First-principles data

With r²SCAN, we obtain for the orthorhombic TaMn$_{2}$B$_{4}$(011) surface in Immm, orthorhombic (terminated by half a layer of Ta over Mn) a γ$_{surf}$ of 3.38 J m-2.

With r2SCAN+rVV10, we obtain for the rhombohedral CuSbS$_{3}$(11$\bar{2}$0) surface in R$\bar{3}$, rhombohedral (terminated by S over 2 S and Cu$_{2}$Sb$_{2}$) a γ$_{surf}$ of 0.57 J m-2.